DFT results

According to B3LYP-D4/C-PCM with 12 explicit outer waters, [Ba(C₂H₅O₇P₂)(H₂O)₆]- in aqueous media (tricapped trigonal prismatic, singlet, ligand bound by 3 phosphoryl O, protonated at alcohol O and phosphoryl O; ligand, in any protonation state: 1-hydroxyethane-1,1-diphosphonate) has an average bond distance between Ba and the phosphoryl O of the ligand of 2.826 Å, a mean Ba–O(H2O) bond length of 2.961 Å, a number of hydrogen bonds donated to outer-sphere water molecules of 9 and a nHB accepted from outer-shell waters of 10.